- In4NP2As in Pm, (100) biaxial strain, ε = -1%: r²SCAN volume per atom 23.1 A^3/atom
- SrAuGe2 in Cmcm, (001)-plane biaxial strain: +2%, cell clamped out of plane: r²SCAN N(E) within ~0.2 eV of EF 0.355 states/eV per atom, ΔE vs. the undeformed cell 7.120 meV per atom, ⟨σ∥⟩ (tension positive) 2.582 GPa